LAK on r2SCAN geometries run on amorphous InGaZnO4 quenched at 270 K/ps, O atom (bonded to 1 In, 1 Ga and 1 Zn; 3.12 Å from the defect) at interstitial H (charge -1; as a hydroxyl; nearest metals Zn at 2.4 Å, Zn at 2.5 Å, Ga at 2.5 Å, Zn at 2.9 Å and Zn at 3.1 Å) (remark: such values missed their lab check; a learned potential made the glass; metals trap two of the electrons, and in HSE06 such forms are almost never as stable as charge +1; the sign means little, as η is near 1) finished: quadrupole coupling C_Q of ¹⁷O = -4.66 MHz